DFT results

At the r2SCAN+rVV10 level, (0001)-oriented wurtzite AlN between shorted (110)-oriented tungsten electrodes (8 cation planes thick, bcc W strained to fit the film, abrupt single-domain model, polarized from bottom to top, with one N vacancy in the layer of cation plane 6 from the bottom, one per 42 Å², neutral cell) (remark: not checked against measurements) shows an E_f(vacancy) (vs. N2 at 0 K, uncorrected) of 5.74 eV, an electron donation from the defect to the bottom electrode (BE) atoms by Bader partitioning of 0.16 and a ΔNe (Bader, defect to top electrode's own atoms) of 0.17. At the RPBE on r2SCAN+rVV10 geometries level, a shorted capacitor of polar (Pca21) ZrO2 (111) between Ru(0001) electrodes (6 cation planes thick, hcp Ru strained to fit the film, abrupt single-domain model, polarization counted from cubic fluorite, polarized from bottom to top, with one O vacancy just above cation plane 4 from the bottom (by its place in the cubic fluorite), on a site that is threefold in the bulk, one per 46 Å², neutral cell) (remark: not checked against measurements; an energy is sensitive to spin) shows an E_f(vacancy) (vs. O2 at 0 K, uncorrected) of 5.42 eV.